With PBEsol on HSE06 geometries, we obtain for the V_Si-O_C complex in 4H-carborundum (P6₃mc, no. 186) (4H polytype, charge +1, spin 3/2, on the hexagonal site of C and the quasi-cubic site of Si, about Cs symmetry, nucleus: O with 3 Si at 1.84 Å, part of the defect, 3.52 Å from the atom with the most spin) (remark: a state with opposed spins is lower; not HSE06's ground state) a ¹⁷O A_iso of -0.64 MHz, a ¹⁷O dipolar hyperfine coupling T (A∥ = a_iso + 2T) of -0.86 MHz, an eQV_zz/h at the ¹⁷O nucleus of 6.07 MHz and a spin-up minus spin-down electron count in the atom's Voronoi cell of 0.024 electrons.
With HSE06 on r²SCAN+rVV10 geometries, we obtain for rock salt Al0.75Sc0.25N with compensating vacancies on 4.17% of the cation sites and compensating vacancies on 4.17% of the N sites (stress-free, one quasi-random Al34Sc12N46 cell) (remark: not checked against measurements) a VBM relative to wurtzite, aligned at the anions of 0.09 eV and a CBM relative to wurtzite CBM (aligned at the anions) of 0.01 eV.
With r²SCAN+rVV10, we obtain for H2O2 adsorbed on bare amorphous InGaZnO4 (coverage 0.86 per nm², reacted: split into O2H (on Zn) and H (on O), 1 O-H bond opened) (remark: not checked against measurements; one small patch, and a learned potential made the glass; other products may be lower) an adsorption energy of the reacted state relative to the gas-phase molecule (negative if exothermic) of -1.77 eV.
Calculations on a shorted capacitor of polar (Pca21) Hf0.5Zr0.5O2 (111) between Pt(111) electrodes (6 cation planes thick, ordered alloy, fcc Pt strained to fit the film, abrupt single-domain model, polarization counted from cubic fluorite, polarized from bottom to top, with one O vacancy in the outermost layer at the top interface, one per 45 Å², neutral cell) with LDA on r²SCAN+rVV10 geometries (remark: not checked against measurements; an electrode reconstructed) yield a vacancy creation energy referred to O₂ at 0 K, with no correction of 3.02 eV.
With PBE0-D3(BJ)//ωB97X-D3(BJ), we obtain for the gas-phase dissociative electron attachment e⁻ + SeCl → Se + Cl⁻ (remark: not checked against measurements) a 0 K thermochemical threshold energy of -0.70 eV.
With ωB97M-V//ωB97X-D3(BJ), we obtain for gaseous Rh(C5Me5)(CO) (name: carbonyl(pentamethylcyclopentadienyl)rhodium) (remark: a ground state's spin is unsure) a C 2p AO contribution to the ionized MO (vertical ionization) of 47 %, a Rh 4d AO contribution to the ionized MO (vertical ionization) of 41 %, an O 2p AO contribution to the ionized MO (vertical ionization) of 5 %, a H 1s AO contribution to the ionized MO (vertical ionization) of 4 % and a root-mean-square orbital radius r_rms of the electron removed by vertical ionization of 2.0 Å.
Calculations on a vacancy of Al next to interstitial H in wurtzite AlN (P63mc) (charge +1, spin 3/2, about Cs symmetry, nucleus: Al with 4 N at 1.87 to 1.89 Å, 1.89 Å from the atom with the most spin) with DD-PBE0 on HSE06 geometries (remark: a state with opposed spins is lower; the ground state is unsure) yield a ²⁷Al nuclear quadrupole coupling constant (NQCC) of 4.31 MHz and a spin-up minus spin-down electron count in the atom's Voronoi cell of -0.001 electrons.
With RPBE, we obtain for Mo(110)-supported Pd5 cluster (unreacted with the surface) (remark: the same calculation in r2SCAN+rVV10 missed its lab check) an energy of the heaped or upright form less the flat-lying form of 1.66 eV.